{"compound": "Ba2MgSnTe5", "space_group": "Cmc21", "method": "r²SCAN+rVV10", "dNN(Sn–Te) [Å]": 2.75, "dNN(Mg–Te) [Å]": 2.77, "dNN(Ba–Te) [Å]": 3.40}
{"compound": "Ag2 Al3 Y2", "space_group": "C2/m", "method": "r2SCAN", "stiffness coefficient c11 [GPa]": 142, "stiffness coefficient c12 [GPa]": 60.9, "stiffness coefficient c13 [GPa]": 44.1, "stiffness coefficient c22 [GPa]": 148, "stiffness coefficient c23 [GPa]": 58.8, "stiffness coefficient c33 [GPa]": 154}